When orthorhombic PbSn₃Co₂ [Fmm2, orthorhombic] (under an applied pressure of 6 GPa) is calculated with PBEsol, the lowest zone-center optical phonon frequency (negative if imaginary) is 103.1 cm-1.
We ran PBEsol on tetragonal Ti₂Zr₂GeSi [P4mm, tetragonal] ((001) in-plane biaxial strain of +1%) (remark: without LO-TO splitting) and found that its maximum zone-center phonon frequency (no LO-TO splitting) is 344 cm-1.
When Rb2InSbI6 [R3] (at 1 GPa) is calculated with MACE-MPA-0+D3(BJ) (machine-learned potential) (remark: doubtful; without LO-TO splitting), the maximum zone-center phonon frequency (no LO-TO splitting) is 124 cm-1.
When tetragonal BiHfTi₂ [P4/mmm, tetragonal] is calculated with LAK, the density of states within about 0.2 eV of the Fermi energy is 0.975 states/eV per atom and the average Fermi velocity is 2.599 10⁵ m/s.